Crystal  Symmetry  Method  Result
La6Co2Ag  Immm  DFT (r2SCAN)  lanthanum 5d density of states at the Fermi energy per eV per lanthanum atom 0.79; lanthanum 4f density of states at the Fermi energy per eV per lanthanum atom 0.074; cobalt 3d density of states at the Fermi energy per eV per cobalt atom 0.39; silver 4d density of states at the Fermi energy per eV per silver atom 0.041
BaZrS3  C2/m  r²SCAN+rVV10 shifted to the HSE06 gap  long-wavelength refractive index 2.79; electronic contribution to the dielectric constant 7.79; refractive index at 589 nm 2.51; long-wavelength refractive-index anisotropy 0.320; birefringence (λ = 589 nm) 0.223; direct absorption onset at α = 1 μm⁻¹ 0.94 eV
Ti2MnNi2Al5  P4/mbm  DFT (r2SCAN)  net magnetic moment μ 0.0 μB per atom
Ta4GeC2P  P-6m2  DFT (r2SCAN)  calculated SOC-corrected band gap 0.00 eV
ordered Na0.5Li1.5PbO3  C2/m  DFT (r2SCAN)  m* of holes at 2° from the normal to (100) 2.1 m0; hole band mass in a direction inclined at 2° to [001] 3.1 m0; hole effective mass along the b axis 5.0 m0
PaBr4F  I4/m  hybrid DFT (HSE06)  calculated E_gap 3.2 eV
Hf3Ni2PtZn3  P-62m  DFT (r2SCAN)  calculated E_gap 0.0 eV
Hf3NbGa2  Cmmm  DFT (r2SCAN)  average volume per atom 19 A^3/atom
Na2BaPu2O7  I4/mmm  DFT (r2SCAN)  average volume per atom 15 A^3/atom
HoNiSn2  Pnma  DFT (r2SCAN)  DOS(E_F) 0.32 per eV per atom
SrRhZn2Ga  P4/mmm  DFT (r2SCAN)  4p-projected electron count per Ga site in the occupied bands 2.7; barycentre of the filled part of the Ga 4p band referenced to the Fermi energy -2.64 eV
Pd2PtAu8  C2/m  DFT (r2SCAN)  DOS(E_F) 0.28 per eV per atom
Ta5Ge3  I4/mcm  DFT (r2SCAN)  mean net atomic charge of Ta from Bader analysis 0.72 e; mean net atomic charge of Ge from Bader analysis -1.19 e
Ba2SnTe3  P-3m1  r²SCAN+rVV10  B/G ratio 1.84; longitudinal speed of sound 3.38 km/s; sound velocity v_T (shear mode) 1.90 km/s; mean sound speed 2.11 km/s; θ_Debye 185 K; minimum lattice thermal conductivity κ_min 0.34 W/mK
CuSbOS  P4/nmm  DFT (r2SCAN)  theoretical density 6.39 g cm⁻³
LaNi2  P6/mmm  DFT (r2SCAN)  logarithmic derivative of the magnetic moment with respect to volume 1.64; bulk modulus 89.7 GPa
Ca4Th3UN8  R-3m  DFT (r2SCAN)  average volume per atom 16 A^3/atom
K4Na2TeO6  P2_1/c  DFT (r2SCAN)  b-axis electron effective mass 0.43 m0; electron effective mass in a direction tilted 5 degrees from the a axis 0.48 m0; m_e* at 5° from the ab-plane normal 0.51 m0
RbBi2Br7  P-1  r²SCAN+rVV10  incompressibility 16 GPa
C14 ScFe2  P6_3/mmc  DFT (r2SCAN)  ε″ (interband, 0.5 eV) 47; ε″ (interband, 0.75 eV) 48; ε″ (interband, 1 eV) 45; ε″ (interband, 1.25 eV) 30; ε″ (interband, 1.5 eV) 27; ε″ (interband, 2 eV) 24
ScPd3Au4  Immm  DFT (r2SCAN)  bare intraband plasma frequency ħω_p 4.65 eV; minimum principal-axis bare plasma energy ħω_p,min 3.86 eV; α_s (opaque sample) 39 %; visible light transmittance of a 10 nm film 18 %; width of the hyperbolic frequency range 0.00 eV; ⟨ε_2^inter⟩ (800–2500 nm) 32
Mg14ZnFeO16  Pmmm  r²SCAN+U shifted to the HSE06 gap  n_a(589 nm) 1.79; n_b(589 nm) 1.79; refractive index along the c axis at 589 nm 1.78
Pd8SbTe2  C2/m  DFT (r2SCAN)  ω_p 4.05 eV; RMS Fermi velocity 4.96 ×10⁵ m/s; ρ_0λ product 16.1 ×10⁻¹⁶ Ω m²; lowest Drude plasma frequency 3.05 eV; largest principal value of ω_p 4.51 eV; product of bulk resistivity and mean free path (ρ_0λ) along the optimal axis 13.7 ×10⁻¹⁶ Ω m²
Co2NiPtAl4  R-3m  DFT (r2SCAN)  ε″ (interband, 0.5 eV) 29; ε″ (interband, 0.75 eV) 11; ε″ (interband, 1 eV) 11; ε″ (interband, 1.25 eV) 9.7; ε″ (interband, 1.5 eV) 8.3; ε″ (interband, 2 eV) 9.8